{"compound": "4H-SiC", "system": "Ge_Si–F_C center", "method": "r²SCAN", "minimum energy found with respect to the nearest pair for charge +3 and defect–defect distance 3.61 Å [eV]": 0.22, "minimum energy found with respect to the nearest pair for charge +3 and defect–defect distance 3.62 Å [eV]": 0.21}
{"compound": "bixbyite Y2O3", "system": "V_O–Zr_Y center", "method": "r²SCAN", "minimum energy found with respect to the nearest pair for charge +3 and defect–defect distance 4.97 Å [eV]": -0.01, "minimum energy found with respect to the nearest pair for charge +3 and defect–defect distance 5.23 Å [eV]": 0.06}
{"compound": "cubic InP", "space_group": "F-43m, cubic", "system": "Mg_In–Cd_In center", "method": "r²SCAN", "minimum energy found with respect to the nearest pair for charge -2 and defect–defect distance 5.91 Å [eV]": -0.10}
{"compound": "alpha-Al2O3", "system": "La_Al–Ca_Al center", "method": "r²SCAN", "minimum energy found with respect to the nearest pair for charge -1 and defect–defect distance 3.85 Å [eV]": 0.33}
{"compound": "alpha-GaN", "system": "Zn_Ga–Cd_Ga center", "method": "r²SCAN", "minimum energy found with respect to the nearest pair for charge -2 and defect–defect distance 4.5 Å [eV]": -0.21}
{"compound": "wurtzite AlN", "system": "Ca_Al–C_N center", "method": "r²SCAN", "minimum energy found with respect to the nearest pair for charge -2 and defect–defect distance 3.08 Å [eV]": -0.82, "minimum energy found with respect to the nearest pair for charge -2 and defect–defect distance 3.64 Å [eV]": -0.60, "minimum energy found with respect to the nearest pair for charge -2 and defect–defect distance 4.37 Å [eV]": -0.44}
{"compound": "diamond cubic Si", "space_group": "Fd-3m, cubic", "system": "Sb_Si–Al_Si center", "method": "r²SCAN", "minimum energy found with respect to the nearest pair for charge 0 and defect–defect distance 3.85 Å [eV]": 0.33, "minimum energy found with respect to the nearest pair for charge 0 and defect–defect distance 4.52 Å [eV]": 0.35, "minimum energy found with respect to the nearest pair for charge 0 and defect–defect distance 5.45 Å [eV]": 0.40}
{"compound": "zinc-blende Si0.5Ge0.5", "system": "P_Si–As_Si center, alloy in an ordered configuration", "method": "r²SCAN", "remark": "As_Si–P_Si can rearrange into a lower defect", "minimum energy found with respect to the nearest pair for charge +2 and defect–defect distance 5.55 Å [eV]": -0.07}
{"compound": "monoclinic HfO2", "space_group": "P2_1/c, monoclinic", "system": "La_Hf–C_O center", "method": "r²SCAN", "minimum energy found with respect to the nearest pair for charge -3 and defect–defect distance 3.84 Å [eV]": -0.67, "minimum energy found with respect to the nearest pair for charge -3 and defect–defect distance 4.02 Å [eV]": -0.48, "minimum energy found with respect to the nearest pair for charge -3 and defect–defect distance 4.24 Å [eV]": -0.43, "minimum energy found with respect to the nearest pair for charge -3 and defect–defect distance 4.36 Å [eV]": -0.48, "minimum energy found with respect to the nearest pair for charge -3 and defect–defect distance 4.45 Å [eV]": -0.40, "minimum energy found with respect to the nearest pair for charge -3 and defect–defect distance 4.49 Å [eV]": -0.24}
{"compound": "zinc-blende GaP", "space_group": "F-43m", "system": "Cd on Ga's site next to N on P's site", "method": "r²SCAN", "minimum energy found with respect to the nearest pair for charge -1 and defect–defect distance 4.52 Å [eV]": 0.52}
{"compound": "baddeleyite (ZrO2)", "system": "Sc_Zr–Hf_Zr center", "method": "r²SCAN", "minimum energy found with respect to the nearest pair for charge -1 and defect–defect distance 4.56 Å [eV]": 0.01}
{"compound": "c-In2O3", "system": "Hf_In–F_O center", "method": "r²SCAN", "minimum energy found with respect to the nearest pair for charge +2 and defect–defect distance 4.78 Å [eV]": -0.20, "minimum energy found with respect to the nearest pair for charge +2 and defect–defect distance 4.98 Å [eV]": -0.22}